1. TiO₂(101) (anatase, clean surface), ordered monolayer of the phosphonic acid C11H25O4P (R-PO(OH)2 → RPO3H* + H*, R = 11-hydroxyundecyl, H* on a surface anion): BEEF-vdW on rev-vdW-DF2 geometries (remark: not checked against measurements; a small difference, which magnifies errors; at one density or more, protons moved, so the layer isn't quite the equation's product) reaction energy per additional molecule as coverage goes from 3.45 to 5.17 nm⁻² (negative if favourable) -1.2 eV
2. a stack of HfO2/nitrided SiO2 on Si(001), interface 4, the lower (001) face of Si against SiO2: DFT-r2SCAN (remark: one small model of the interface; the same calculation in HSE06 missed its lab check) height of the Si valence band maximum above that of amorphous SiO₂ 3.35 eV, conduction band offset (CBO) of amorphous SiO₂ relative to Si, positive if the amorphous SiO₂ CBM is higher 2.25 eV
3. Si-I, native Si interstitial neighboring Bi on a lattice site, charge +1, Cs symmetry, atom: the defect's Si, with 6 Si and 1 Bi as neighbours: PBEsol at r2SCAN's lattice Einstein wavenumber ν̃_E in the stiffest direction with the remaining atoms held fixed (supercell of 64 sites, one k-point) 302 1/cm
4. a-In–Ga–Zn–O with cation ratio In:Ga:Zn = 2:2:1, In atom (neighbours O at 2.16, 2.17, 2.23, 2.25 and 2.34 Å; H at 1.84 Å; nearest metal Ga at 3.19 Å; 1.84 Å from the defect) at interstitial H (charge -1; as H on metal; nearest metals In at 1.8 Å, In at 1.9 Å, Ga at 2.7 Å, Ga at 3.2 Å and In at 3.4 Å): DFT-r2SCAN (remark: not checked against measurements; a learned potential made the glass; usually not the lowest form at this charge; without the cell's charged background, about 0.2 eV higher per unit of positive charge; with the core hole its sign may differ) In 1s binding energy shift without final-state effects, relative to the In average in the defect-free film -0.19 eV, In 1s binding energy shift without final-state effects, relative to the same atom in the absence of the defect -0.21 eV
5. dissociation of CF₃CHFCHF₂ into CHF₂CHCF₃ and F in the gas phase, parent molecule: 1,1,1,2,3,3-hexafluoropropane: PBE0-D3(BJ)//ωB97X-D3(BJ) (remark: not checked against measurements) bond dissociation energy at 0 K 4.52 eV
6. indium zinc oxide (amorphous, 1 In per 3 Zn), O atom (neighbours Zn at 1.91 Å (which has 4 O), Zn at 2.06 Å (5 O), Zn at 2.08 Å (4 O), In at 2.15 Å (5 O)), sample 1, generated by quenching, no defect introduced, smeared by 1 eV, energy axis anchored to the peak position measured for ZnO: r2SCAN with a full core hole (remark: such values missed their lab check; a learned potential made the glass) oxygen K-edge XAS onset (0.25 Mb cross-section threshold) 531.46 eV, intensity-weighted mean energy of the O K-edge absorption (528–548 eV) 538.54 eV, O K-edge XANES peak energy (peak 1 of 3) 533.9 eV, energy of the 2nd of 3 peaks in the O K-edge XANES 538.1 eV, E_peak (O K-edge absorption, peak 3 of 3) 541.1 eV
7. Ba-substituted perovskite SrTiO₃ (1 Ba on Sr sites per 4 formula units), (110) film at 0% biaxial strain, space group Pm, pseudocubic axes a ≤ b, single domain at 0 K and fixed strain: DFT (LDA) (remark: the same calculation in r2SCAN+rVV10 missed its lab check; for one orientation of the dopants; seems to include a switch that may be irreversible; the cell is polar, so this may be a frozen ferroelectric's response; its symmetry isn't settled; omits the quantum motion that keeps real SrTiO3 non-polar) out-of-plane ε_r between E = −1 and +1 MV/cm 282, through-thickness polarization induced by a 1 MV/cm field (polarity with the weaker response) 11.79 μC cm⁻², ESD (1 MV/cm, field normal to film, stiffer sense) 4.73 J/cm³
8. MgO (Fm3̄m), Zr substituting for Mg, q = +2: DFT-r2SCAN (remark: such values missed their lab check) initial-state O 1s core-level shift (CLS) in binding energy vs. pristine bulk, mean over 6 atoms 2.1 Å from the defect centre 1.83 eV
9. wurtzite BeO (P6₃mc), Cl substituting for O, defects of charge +1 at 1 × 10²⁰ cm⁻³, no scattering by free electrons or holes: PBEsol (partly with r2SCAN force constants) + T-matrix and Boltzmann transport (remark: the same calculation in r2SCAN missed its lab check on dopants that give free carriers; the defect's scattering is probably a little low) in-plane (⊥ c) lattice thermal conductivity at 300 K 201 W/(m·K), lattice thermal conductivity along the c axis at 300 K 206 W/(m·K)
10. HNMe2 adsorbed on amorphous Al2O3 with 7.2 OH per nm², molecular adsorption, coverage 0.90 nm⁻²: r2SCAN+rVV10 (remark: one small patch, and a learned potential made the glass; the surface is metastable, as it has a lower form) net QTAIM charge of the adsorbate 0.03 e, vacuum level shift ΔE_vac due to adsorption -0.62 eV
11. a-HfO₂ with a surface OH coverage of 6.7 per nm², reaction [C4H9S]* + Hf(MeCp)2Me2 → Me* + [C4H9S]Hf(MeCp)2Me (Hf(MeCp)2Me2 = dimethylbis(methylcyclopentadienyl)hafnium) at a full inhibitor layer of butanethiol (bound by BuSH + OH* → C4H9S* + H2O; 3.3 per nm²), less one molecule per cell,, at a gas pressure of 10 Pa, in a 1.19 nm² simulation cell: transition-state theory on ωB97M-V//r2SCAN+rVV10 (remark: not checked against measurements; one patch of a glass that a learned potential made; with estimated vibrations) log10 of net reaction events per site per second at 150 °C, disregarding competing reactions -15.1, log10 of net reaction events per site per second at 250 °C, disregarding competing reactions -11.4, log10 of net reaction events per site per second at 350 °C, disregarding competing reactions -8.9
12. YAG (Al₅Y₃O₁₂) (Ia3̄d), Na substituting for Al, at the 16a Wyckoff position with 6 O nearest neighbours, average distance 1.92 Å: r2SCAN with HSE06 band edges + a polaron self-interaction correction (remark: a lower state may be missing; a charge may not be stable; the host's gap may be too narrow; the carriers probably lie mostly on the host's atoms) (−2/−1) charge transition level above the VBM 1.83 eV, (−2/−1) charge transition level below the CBM 4.42 eV
13. ScHCl₂ on Al/Sc-terminated Al₃Sc(111): RPBE//rev-vdW-DF2 (remark: the same calculation in rev-vdW-DF2 missed its lab check) formation energy w.r.t. Sc(s) + HCl(g) + H₂(g) -4.36 eV
14. elementary step SiH₃Cl* + * → SiH₂Cl* + H* on NiSi₂(111) with Si termination: RPBE//rev-vdW-DF2 (remark: not checked against measurements) ΔE_r (each adsorbed species calculated separately) -0.64 eV
15. reaction MoCp(NO)* → Mo(Cp)* + NO* on Mo(110): RPBE//rev-vdW-DF2 (remark: this method puts whole depositions too far uphill) ΔE_r (each adsorbed species calculated separately) 0.58 eV
16. amorphous In-Ga-Zn oxide (In:Ga:Zn = 5:1:3), O atom (bonded to 3 In and 1 Zn at 2.07 to 2.24 Å), defect-free, quenched sample 3: DFT-r2SCAN (remark: such values missed their lab check; a learned potential made the glass) ¹⁷O quadrupole coupling constant (C_Q) -0.96 MHz, asymmetry parameter of the nuclear quadrupole interaction 0.72